Q: What does RS-DDH give for rhombohedral BaLa2SnO6 (No. 146) (+3% [0001] uniaxial strain)?
A: The calculated VBM–CBM gap is 5.5 eV.